Simulation summary

When wurtzite AlN doped with 8.33% Gd on the cation sites ((0001) film, εxx = εyy = +1%, single SQS cell (Al44Gd4N48)) is calculated with DFT-PBEsol (remark: the same calculation in r2SCAN+rVV10 missed its lab check), the optical permittivity perpendicular to c is 4.94 and the optical permittivity along c is 5.12.
We ran ωB97M-V/SMD//B3LYP-D4 on Ga-As bond oxidation in an aqueous medium with HO2⁻ as the oxidant (GaAs represented by a Ga(OH)2(H2O)-AsH2 cluster) (3 extra explicit H2O, [etchant] = 1 M, multistep oxidation pathway) (remark: this method missed its lab check; the change with temperature is unreliable; leaves out a competing branch in which the oxidant splits; B3LYP-D4 and ωB97M-V disagree, so the saddle may be misplaced; probably too high, as this functional overestimates saddles with a long O-O bond; the metal has fewer neighbors than in many solids, so may react far more easily than its film; the metal may hold too few waters; ωB97M-V's barriers on metals are below measured ones) and found that its Gibbs energy barrier at 80 °C (largest rise from the reactants or any minimum reached first) is 100.5 kJ/mol and its log10 of the Eyring rate per bond in s⁻¹ (80 °C, 1 mol/L of etchant) is -2.0.
When SiBrI(a) → SiI(a) + Br(a) on the Si-terminated (112) face of the tetragonal polymorph of MoSi2 is calculated with rev-vdW-DF2 (remark: not checked against measurements; the surface itself rearranges), the reaction energy (each species adsorbed separately) is -0.32 eV.
When a C substitutional on O (C_O) in baddeleyite (ZrO2) (lowest formation energy configuration for each q) is calculated with DD-r2SCAN (remark: not checked against measurements), the relaxation volume (charge -2, Fermi level at the valence band top) is 10.4 Å³, the relaxation volume (charge -2, Fermi level at the conduction band bottom) is 9.8 Å³, the slope of the formation energy with tensile biaxial strain in the (001) plane (charge -2, Fermi level at the valence band top) is -165 meV/% and the slope of the formation energy with tensile strain under uniaxial stress along [100] (charge -2, Fermi level at the valence band top) is -143 meV/%.
We ran B2GP-PLYP-D3(BJ)//ωB97X-D3(BJ) on gaseous Ru(CO)(NH3) (name: ammine(carbonyl)ruthenium) (remark: the singlet is spin-contaminated, so the true gap is probably about twice this) and found that its electronic energy of the singlet relative to the triplet is 0.32 eV.
When the Mn_Al-O_i pair in cubic Al [Fm-3m] (cell with 108 lattice sites, defect–defect distance 3.41 Å, 2 bridging host atoms, O 4-fold coordinated to Al) is calculated with RPBE on rescaled r2SCAN geometries (remark: not checked against measurements; takes r2SCAN's k-mesh correction, which is too large for this functional; may not be converged with the k-mesh), the binding energy (positive if they attract) is -0.001 eV.
We ran optB88-vdW//r2SCAN+rVV10 on the reaction [C2H5O]* + Ru(PhEt)(Et-chd) → [C2H5O]Ru(PhEt)* + Et-chd (Ru(PhEt)(Et-chd) = (1-ethyl-1,4-cyclohexadiene)(ethylbenzene)ruthenium) at a full inhibitor layer of ethanol (bound by EtOH → C2H5O* + ½ H2; 5.7 per nm²), less one molecule per cell, on bare Ru(0001) (1.57 nm² cell) (remark: not checked against measurements; from a constrained structure, not a true saddle; the true top may be higher) and found that its transition-state energy (relative to the separated reactants) is 2.16 eV and its activation barrier (from the adsorbed state) is 3.03 eV.
When Mg at an interstitial site (Mg_i) in zinc-blende Ge0.5Si0.5 (ordered model, q = +2, without phonon-carrier scattering) is calculated with PBEsol (partly with r2SCAN force constants) + T-matrix and Boltzmann transport (remark: the same calculation in r2SCAN missed its lab check on dopants that give free carriers; the real, disordered material conducts heat much less well), the lattice thermal conductivity at 300 K (1e17 defects/cm³) is 109 W/(m K), the lattice thermal conductivity at 300 K (1e18 defects/cm³) is 108 W/(m K), the lattice thermal conductivity at 300 K (1e19 defects/cm³) is 102 W/(m K), the lattice thermal conductivity at 300 K (1e20 defects/cm³) is 74.3 W/(m K) and the lattice thermal conductivity at 300 K (1e21 defects/cm³) is 35.5 W/(m K).
When Cl-doped amorphous In-Ga-O (one Cl_O, In:Ga = 1:1) (at an O site with original bond lengths of 1.84 and 1.84 Å (Ga–O) and 2.18 Å (In–O), EF at the CBM, relative to ½Cl2 and ½O2) is calculated with DFT-HSE06 (remark: a learned potential made the glass; not checked against measurements; one site in one model; the ion has left its site, so it's more like an interstitial near a neutral vacancy), the formation energy (charge -1) is 3.53 eV.
When an individual Ar atom on an unsupported graphene layer without defects (at the transition state for permeation) is calculated with r2SCAN+rVV10 (remark: bonds of the sheet break open), the harmonic wavenumber of the guest with the sheet held still (highest mode) is 469 cm-1 and the harmonic wavenumber of the guest with the sheet held still (2nd highest mode) is 286 cm-1.
We ran r2SCAN+rVV10//rev-vdW-DF2 on Ni(CH3)Cl* → NiCl* + CH3* on Al/Ni-terminated NiAl(110) (remark: this method puts whole depositions too far uphill) and found that its reaction energy (each species adsorbed separately) is 0.33 eV.
When tetragonal (P42/nmc) HfO2 with Ti on 6.25% of the cation sites (clamped to the polar phase's (111) plane at +1% biaxial strain, in its own lowest orientation, one quasi-random Hf30Ti2O64 cell) is calculated with DFT-r2SCAN (remark: the same calculation in r2SCAN+rVV10 missed its lab check; the tetragonal cell is distorted, and is tetragonal only on average), the energy relative to the polar Pca21 film is 50.8 meV per formula unit.
When the etch step (*O)2Si(OH)2 + HCOOH(g) → (*O)Si(OCHO)(OH)2 + *OH (HCOOH breaking the Si-O back bond) on hydroxylated (0001) surface of α-quartz SiO2 with 9.7 geminal Si-OH groups per nm² (A_cell = 1.44 nm²) is calculated with rev-vdW-DF2//r2SCAN+rVV10 (remark: r2SCAN+rVV10 missed its lab check on barriers), the activation barrier (from the adsorbed state) is 2.19 eV, the transition-state energy (relative to the separated reactants) is 1.61 eV and the reverse barrier is 0.41 eV.
We ran rev-vdW-DF2 on the reaction Ru(Me-amd)2(CO)2* → Ru(Me-amd)2(CO)* + CO* on Al-terminated RuAl(100) (Me-amd: N,N'-dimethylacetamidinate) (remark: this method missed its lab check; DFT didn't follow the whole path) and found that its activation barrier from the adsorbed reactant is 0.93 eV and its energy of the transition state relative to the gas-phase reactant is -1.26 eV.
When gaseous GaCl2(OSiMe3) (name: dichloro(trimethylsiloxo)gallium) is calculated with binary-encounter-Bethe (BEB) theory on Hartree-Fock orbitals with an ωB97M-V threshold (remark: not checked against measurements), the total electron-impact ionization cross section at 100 eV is 20.6 Å², the total electron-impact ionization cross section at 200 eV is 16.5 Å², the total electron-impact ionization cross section at 500 eV is 9.85 Å² and the total electron-impact ionization cross section at 1000 eV is 6.04 Å².
We ran DFT-r2SCAN on orthorhombic InPdCa [Pnma] (crystal structure from r2SCAN, cell edges b, a, c in order of increasing length) and found that its ballistic conductance per area (across the (111) plane) is 0.513 ×10¹⁵ S/m².
When a Ti vacancy in a stack of amorphous HfO2 between TiN(001) electrodes (in the interfacial atomic layer of the electrode at interface 1, 5 N and 1 O nearest neighbours, areal density 8.6×10¹³ cm⁻²) is calculated with DFT-HSE06 (remark: one site in one model; only its sign was checked against measurements), the shift of the electron barrier (positive if the effective work function rises) is 0.15 eV.
When an In atom (with a share of the trapped electrons; neighbours O at 2.22, 2.23 and 2.45 Å; nearest metal Ga at 2.95 Å; 2.9 Å from the defect) at interstitial H (charge -1; as a hydroxyl; nearest metals Ga at 2.3 Å, In at 2.5 Å, Ga at 2.6 Å, In at 2.8 Å and Ga at 2.9 Å) in amorphous In-Ga-Zn oxide (In:Ga:Zn = 1:2:1) is calculated with DFT-r2SCAN (remark: not checked against measurements; a learned potential made the glass; it may ionize in a larger cell; metals trap two of the electrons, and in HSE06 such forms are almost never as stable as charge +1; includes a lasting rearrangement of the glass; without the cell's charged background, about 0.2 eV higher per unit of positive charge; with the core hole its sign may differ), the initial-state In 1s binding-energy shift (relative to its element's mean in the defect-free film) is 0.04 eV and the initial-state In 1s binding-energy shift (relative to the same atom without the defect) is -0.64 eV.
When an O atom (bonded to 1 In and 3 Zn; 3.92 Å from the defect) at an O vacancy holding one H (charge -1; as H on metal; the missing O was bonded to 3 In and 1 Zn; nearest metals In at 1.7 Å, In at 2.3 Å, In at 2.5 Å, In at 2.5 Å and Zn at 3.5 Å) in amorphous indium zinc oxide with an atomic In:Zn ratio of 1:1 is calculated with DFT-r2SCAN (remark: such values missed their lab check; a learned potential made the glass; it may ionize in a larger cell; metals trap two of the electrons, and in HSE06 such forms are almost never as stable as charge +1; the sign means little, as η is near 1), the quadrupole coupling C_Q of ¹⁷O is -2.48 MHz and the field-gradient asymmetry η is 0.93.
When H2O adsorbed on a full inhibitor layer of acetylacetone (enol) (bound by Hacac + OH* → C5H7O2* + H2O; 3.3 per nm²) on amorphous HfO2 surface bearing 6.7 OH groups per nm² (in-plane cell area 1.19 nm²) is calculated with r2SCAN+rVV10 (remark: this method missed its lab check on layers' densities and losses; one patch of a glass that a learned potential made), the molecular adsorption energy (negative if bound) is -0.92 eV.
When the reaction Mo((CH3)3CN)(NH)* → Mo((CH3)3CN)N* + H* on Mo/N-terminated β-Mo2N(001) is calculated with r2SCAN+rVV10//rev-vdW-DF2 (remark: the same calculation in rev-vdW-DF2 missed its lab check; the program warned about an electronic state), the activation barrier from the adsorbed reactant is 1.53 eV.
We ran PBE0-D3(BJ)//ωB97X-D3(BJ) on the gas-phase dissociative electron attachment e⁻ + TiCl(OMe)3 → Ti(OMe)3 + Cl⁻ (remark: not checked against measurements) and found that its thermochemical threshold energy at 0 K is 0.73 eV.
When the aqueous reaction with reactants H2O and Si(OH)2(NHSiH3)(CH2SiH3) and products SiH3(NH2) and Si(OH)3(CH2SiH3) (1 molar in pure water, molecules treated as undissociated, explicit solvent omitted) is calculated with LC-ωPBE-D3(BJ)/SMD//B3LYP-D4 (remark: checked against only a few measurements), the Gibbs energy of reaction at 25 °C is -32.0 kJ/mol.
We ran scalar-relativistic PBE0 on a neutral C atom interacting with a neutral Se atom in vacuum (lowest electronic state found, relative to the separated-atom limit) (remark: not checked against measurements) and found that its interaction energy (0.125 Å apart) is 9686.8 eV, its interaction energy (0.15 Å apart) is 6978.4 eV, its interaction energy (0.2 Å apart) is 3981.0 eV, its interaction energy (0.25 Å apart) is 2518.6 eV, its interaction energy (0.3 Å apart) is 1719.6 eV and its interaction energy (0.35 Å apart) is 1202.5 eV.